Calculated properties

- monoclinic Al1 Bi1 Mg2 Mo6 O24 (Pc): r²SCAN volume 16.5 Å³ per atom
- orthorhombic B6 Fe1 V1 (Pmn2$_1$): r²SCAN volume 7.4 Å³ per atom
- chalcopyrite InAlAs$_2$: HSE06 computed band gap 1.57 eV
- orthorhombic Al2 Si1 Zr1 (Pmma): r²SCAN volume 17.1 Å³ per atom
- tetragonal Cd1 Na2 Se4 Si1 (I$\bar{4}$): HSE06+D3 volume 25.8 Å³ per atom
- BeAl2SiO6 (Pna21): r²SCAN energy of formation -3.12 eV per atom
- orthorhombic As2 Mg7 Te14 Zn10 (Fmm2): r²SCAN net moment 0.00 μB per atom
- rhombohedral Cs1 Cu6 Sn3 (R$\bar{3}$m): a learned potential, on a structure that the potential relaxed and DFT didn't volume by a learned potential, on a structure that it relaxed and DFT didn't 20.01 Å³ per atom, formation energy by a learned potential, on a structure that it relaxed and DFT didn't -0.043 eV per atom, energy above rivals by a learned potential, on a structure that it relaxed and DFT didn't 81 meV per atom